Computed values

Cu$_2$AlBSe$_4$ (space group I-4, no. 82), temperature: 900, carriers: electrons, doping: 19 by r2SCAN's bands with HSE06's correction to the gap (with spin-orbit coupling) => calculated band gap with SOC 2.61 eV
ordered Sc$_{0.125}$Ga$_{0.875}$N (space group Cm, no. 8) by HSE06 => calculated band gap with SOC 3.38 eV
Hf$_{15}$SiO$_{32}$ (space group P1, no. 1) by HSE06 => calculated band gap with SOC 5.80 eV
CdSnAsP (space group I2$_1$2$_1$2$_1$, no. 24), gap: HSE06, wavelength: 589, thickness: 500 by HSE06 (with r2SCAN's spin-orbit coupling added) => calculated band gap with SOC 0.71 eV, calculated offset of the smallest direct gap above the band gap in the presence of spin-orbit interaction 0.00 eV
CuAu-ordered Ga$_{0.5}$Al$_{0.5}$N, temperature: 300, carriers: electrons, doping: 19 by r2SCAN's bands with HSE06's correction to the gap (with spin-orbit coupling) => calculated band gap with SOC 4.18 eV
cinnabar-type HgSe, temperature: 600, carriers: electrons, doping: 19 by r2SCAN's bands with HSE06+D3's correction to the gap (with spin-orbit coupling) => calculated band gap with SOC 1.24 eV; vs experiment: HgSe (F-43m): band gap 0.0 eV (zero-gap material)
Ni$_5$GeO$_4$(BO$_3$)$_2$ (space group Pnma, no. 62) by r2SCAN+U => calculated band gap with SOC 3.42 eV
sulvanite-type Cu$_3$VTe$_4$, temperature: 600, carriers: electrons, doping: 19 by r2SCAN's bands with HSE06's correction to the gap (with spin-orbit coupling) => calculated band gap with SOC 1.02 eV